First-principles data

crystal	symmetry	case	method	remark	result
CsCl-type AuLu	-	-	WC	-	DOS near EF (about ±0.2 eV) 0.479 states/eV per atom; mean Fermi velocity ⟨vF⟩ 7.191 10⁵ m/s; direction-averaged Drude plasma frequency 5.870 eV; direction-averaged ρλ 11.49 10⁻¹⁶ Ω m²
MgCu2-type Al2Sc	-	(001) biaxial strain, ε∥ = +4.5%, ε⊥ = 0	DFT-PBEsol	-	DOS near EF (about ±0.2 eV) 0.643 states/eV per atom; energy relative to the unstrained structure 47.27 meV per atom; mean in-plane stress (negative in compression) 8.463 GPa
manganese disulfide	Pnnm	-	DFT-r2SCAN	doubtful	DOS near EF (about ±0.2 eV) 0.204 states/eV per atom
Ag2Al2CuIr	P-4m2	at a pressure of 12 GPa	LAK	-	DOS near EF (about ±0.2 eV) 0.288 states/eV per atom